formula  symmetry  case  theory  result
apatite-type Pb₃Y₂Si₃O₁₂  -  temperature: 300  Boltzmann equation in the hybrid HSE06  mean fractional phonon linewidth ⟨Γ/ω⟩ at T = 300 K from HSE06 23.3 %
orthorhombic AlV₃O₆F₂  Pmm2  temperature: 300  Boltzmann equation in the hybrid HSE06  mean fractional phonon linewidth ⟨Γ/ω⟩ at T = 300 K from HSE06 1.1 %; κ_C/(κ_P + κ_C) at 300 K (phonon BTE, HSE06) 2.28 %